DFT results

Formula	System	Method	Result
an isolated pair of neutral Zn and Sb atoms	lowest electronic state found, spin-unrestricted	scalar-relativistic r²SCAN	expectation value of S² (1.3 Å apart) 0.76; expectation value of S² (1.4 Å apart) 0.76; expectation value of S² (1.5 Å apart) 0.76; expectation value of S² (1.6 Å apart) 0.76; expectation value of S² (1.8 Å apart) 0.76; expectation value of S² (2 Å apart) 0.76
isolated neutral C–La diatomic system	spin treatment: unrestricted, state: lowest found	scalar-relativistic r²SCAN	expectation value of S² (1 Å apart) 0.75; expectation value of S² (1.1 Å apart) 0.75; expectation value of S² (1.2 Å apart) 0.75; expectation value of S² (1.3 Å apart) 0.75; expectation value of S² (1.4 Å apart) 0.75; expectation value of S² (1.5 Å apart) 0.75
an isolated pair of neutral Mo and In atoms	lowest electronic state found, spin-unrestricted	scalar-relativistic r²SCAN	expectation value of S² (1.4 Å apart) 0.78; expectation value of S² (1.5 Å apart) 3.86; expectation value of S² (1.6 Å apart) 3.85; expectation value of S² (1.8 Å apart) 3.90; expectation value of S² (2 Å apart) 8.90; expectation value of S² (2.2 Å apart) 9.00
isolated neutral N–Mg diatomic system	spin treatment: unrestricted, state: lowest found	scalar-relativistic r²SCAN	expectation value of S² (0.07 Å apart) 0.75; expectation value of S² (0.1 Å apart) 0.75; expectation value of S² (0.125 Å apart) 0.75; expectation value of S² (0.15 Å apart) 0.75; expectation value of S² (0.2 Å apart) 0.76; expectation value of S² (0.25 Å apart) 0.76